Q: What does hybrid DFT (HSE06) give for a (110)-oriented Bi2OSF2 surface (Pmc21, no. 26) (d_slab = 6.9 Å) (remark: doubtful: it includes the strain energy of another functional's geometry)?
A: The surface energy is 0.2 J/m².

Q: What does SG4 give for a (100)-oriented LaCu2 surface (I41/amd, no. 141) (d_slab = 11.9 Å) (remark: doubtful: it includes the strain energy of another functional's geometry)?
A: The surface energy is 1.2 J/m².

Q: What does hybrid DFT (HSE06) give for the (010) surface of VO2 (P-1) (5.0 Å film) (remark: doubtful: it includes the strain energy of another functional's geometry)?
A: The surface energy is 0.5 J/m².

Q: What does HSEsol give for a (010)-oriented Sc2Pd2Ge3 surface (Cmcm, no. 63) (d_slab = 8.8 Å) (remark: doubtful: it includes the strain energy of another functional's geometry)?
A: The surface energy is 1.1 J/m².